Calculated properties

Within PBE, the (0001) surface of α-quartz SiO2 in P3221 (5.5 Å film) is found to have an average nearest-neighbor distance of 1.582 Å, a film thickness measured between the outermost atomic centers of 4.658 Å and a min. internuclear distance of 1.527 Å.